DFT results

compound & system & functional & remark & energy of solution of rock-salt SrO with formation of monoclinic ZrO$_2$ [eV per Sr] \\
\hline
a free-standing (-111) film of 6 cation layers cut from monoclinic (P21/c) ZrO2 & with 2 H2O taken up on each face, doped with 1 Sr for Zr and 1 O vacancy per 44 Å² cell, dopants in the middle layers & r2SCAN on r2SCAN+rVV10 geometries & not checked against measurements & 1.464 \\